Simulation summary

When C on Al's site next to a vacancy of Al in alpha-Al2O3 (R-3c) (charge 0, spin 1, about C1 symmetry, nucleus: Al with 6 O at 1.81 to 2.05 Å, 4.23 Å from the atom with the most spin) is calculated with PBEsol on HSE06 geometries (remark: the ground state is unsure; the isotropic part lacks core polarization), the ²⁷Al Fermi contact coupling A_iso is -7.79 MHz and the ²⁷Al anisotropic hyperfine constant b (A∥ = a + 2b) is 0.20 MHz.
When O_N-Vac_Al in AlN (charge +1, spin 3/2, about Cs symmetry, nucleus: Al with 4 N at 1.88 to 1.90 Å, 1.9 Å from the atom with the most spin, mean of 2 alike) is calculated with DD-PBE0 on HSE06 geometries (remark: a state with opposed spins is lower; the ground state is unsure; the isotropic part lacks core polarization), the ²⁷Al Fermi contact coupling A_iso is -8.72 MHz and the ²⁷Al anisotropic hyperfine constant b (A∥ = a + 2b) is 0.44 MHz.